Calculated properties

Crystal	System	Theory	Remark	Result
the reaction Ru(OH)* → Ru* + OH* on Ru(10-11)	-	harmonic transition-state theory on rev-vdW-DF2	this method missed its lab check on barriers	log10 of the forward rate constant in s⁻¹ at 200 °C 3.3; log10 of the forward rate constant in s⁻¹ at 300 °C 4.7; log10 of the forward rate constant in s⁻¹ at 400 °C 5.7; log10 of the reverse rate constant in s⁻¹ at 300 °C, per site at unit coverages 7.5
Al(N(CH3)2)3 → Al(N(CH3)2)2 + N(CH3)2 (all species adsorbed, Al3Sc(111), Al/Sc termination)	-	harmonic transition-state theory on RPBE//rev-vdW-DF2	-	log10 of the forward rate constant in s⁻¹ at 200 °C 7.0; log10 of the forward rate constant in s⁻¹ at 300 °C 8.0; log10 of the forward rate constant in s⁻¹ at 400 °C 8.7; log10 of the reverse rate constant in s⁻¹ at 300 °C, per site at unit coverages 5.4; reactive sticking coefficient at 300 °C (log10) -8.3
reaction Hf(N(CH3)2)4(NH)* → Hf(N(CH3)2)4* + NH* on Hf/N-terminated HfN(100)	-	harmonic transition-state theory on r2SCAN+rVV10//rev-vdW-DF2	the same calculation in rev-vdW-DF2 missed its lab check on barriers; the program warned about an electronic state	log10 of the forward rate constant in s⁻¹ at 200 °C -9.2; log10 of the forward rate constant in s⁻¹ at 300 °C -5.3; log10 of the forward rate constant in s⁻¹ at 400 °C -2.5; log10 of the reverse rate constant in s⁻¹ at 300 °C, per site at unit coverages 11.0
surface dissociation step CH2CHC* + * → CHCHC* + H* on Co/Si-terminated CoSi(100)	-	harmonic transition-state theory on RPBE//rev-vdW-DF2	the saddle is mainly another motion than the bond's breaking	log10 of the forward rate constant in s⁻¹ at 200 °C 4.5; log10 of the forward rate constant in s⁻¹ at 300 °C 6.0; log10 of the forward rate constant in s⁻¹ at 400 °C 7.1; log10 of the reverse rate constant in s⁻¹ at 300 °C, per site at unit coverages 7.5
fragmentation of Si(CH3)2(OC(CH3)(CHC(CH3)(O))) adsorbed on Ir(111) into the surface species Si(CH3)2 and 2,4-pentanedionate	acac: acetylacetonate	harmonic transition-state theory on r2SCAN+rVV10//rev-vdW-DF2	the same calculation in rev-vdW-DF2 missed its lab check on barriers	log10 of the forward rate constant in s⁻¹ at 200 °C 5.1; log10 of the forward rate constant in s⁻¹ at 300 °C 6.5; log10 of the forward rate constant in s⁻¹ at 400 °C 7.5; log10 of the reverse rate constant in s⁻¹ at 300 °C, per site at unit coverages 7.4
step from cyclo[CH(O)CH2CHCHCHCH2CH2CH]* and O* (initial state) to cyclo[CH(O)CH2CHCHCHCHCH2CH]* and OH* (final state) on the Cu(111) facet	-	harmonic transition-state theory on rev-vdW-DF2	this method missed its lab check on barriers	log10 of the forward rate constant in s⁻¹ at 200 °C, per site at unit coverages 8.5; log10 of the forward rate constant in s⁻¹ at 300 °C, per site at unit coverages 9.3; log10 of the forward rate constant in s⁻¹ at 400 °C, per site at unit coverages 9.9; log10 of the reverse rate constant in s⁻¹ at 300 °C, per site at unit coverages 4.7
the reaction Nb(CH3)3Cl2* + SiCl3* → Nb(CH3)3Cl* + SiCl4* on Si-terminated NbSi2(10-12)	-	harmonic transition-state theory on r2SCAN+rVV10//rev-vdW-DF2	the same calculation in rev-vdW-DF2 missed its lab check on barriers; the surface itself rearranges; only an estimate, as no saddle converged	log10 of the forward rate constant in s⁻¹ at 200 °C, per site at unit coverages -0.7; log10 of the forward rate constant in s⁻¹ at 300 °C, per site at unit coverages 1.8; log10 of the forward rate constant in s⁻¹ at 400 °C, per site at unit coverages 3.6; log10 of the reverse rate constant in s⁻¹ at 300 °C, per site at unit coverages 2.9
the reaction TaNBr3* + H* → TaNBr2* + HBr* on N-terminated ε-TaN(10-11)	-	harmonic transition-state theory on rev-vdW-DF2	this method missed its lab check on barriers; only an estimate, as no saddle converged	log10 of the forward rate constant in s⁻¹ at 200 °C, per site at unit coverages -11.4; log10 of the forward rate constant in s⁻¹ at 300 °C, per site at unit coverages -7.0; log10 of the forward rate constant in s⁻¹ at 400 °C, per site at unit coverages -3.9; log10 of the reverse rate constant in s⁻¹ at 300 °C, per site at unit coverages 10.3
the reaction MoOCl4* → MoOCl3* + Cl* on Mo(110) precovered with 6.2 O per nm²	1.12 nm² cell	harmonic transition-state theory on RPBE//rev-vdW-DF2	an adsorbed state may be short-lived; it may split as it lands; no saddle, as the path falls straight to the products; may be too fast, as any rise to the separated fragments isn't counted	log10 of the forward rate constant in s⁻¹ at 200 °C 10.7; log10 of the forward rate constant in s⁻¹ at 300 °C 11.0; log10 of the forward rate constant in s⁻¹ at 400 °C 11.1
surface reaction Ti(CH3C(CH2)CH3)(CH3)Cl2(ads) → Ti(CH3)Cl2(ads) + CH3C(CH2)CH3(ads) on Al-terminated γ-TiAl(110)	-	harmonic transition-state theory on r2SCAN+rVV10//rev-vdW-DF2	the same calculation in rev-vdW-DF2 missed its lab check on barriers; no saddle, as the path falls straight to the products; the slab's lower magnetic state isn't used	log10 of the forward rate constant in s⁻¹ at 200 °C 12.3; log10 of the forward rate constant in s⁻¹ at 300 °C 12.8; log10 of the forward rate constant in s⁻¹ at 400 °C 13.1
IrAl(110), Al/Ir-terminated: cyclo[CCCH2CHCHCHCHCH2]* → cyclo[CCCH2CHCHCHCHCH]* + H*	-	harmonic transition-state theory on rev-vdW-DF2	this method missed its lab check on barriers	log10 of the forward rate constant in s⁻¹ at 200 °C -2.7; log10 of the forward rate constant in s⁻¹ at 300 °C 0.1; log10 of the forward rate constant in s⁻¹ at 400 °C 2.2; log10 of the reverse rate constant in s⁻¹ at 300 °C, per site at unit coverages -0.3
the reaction BO* → B* + O* on Al/Co-terminated CoAl(110)	-	harmonic transition-state theory on optB88-vdW//rev-vdW-DF2	the same calculation in rev-vdW-DF2 missed its lab check on barriers	log10 of the forward rate constant in s⁻¹ at 200 °C -2.9; log10 of the forward rate constant in s⁻¹ at 300 °C -0.3; log10 of the forward rate constant in s⁻¹ at 400 °C 1.5; log10 of the reverse rate constant in s⁻¹ at 300 °C, per site at unit coverages 5.9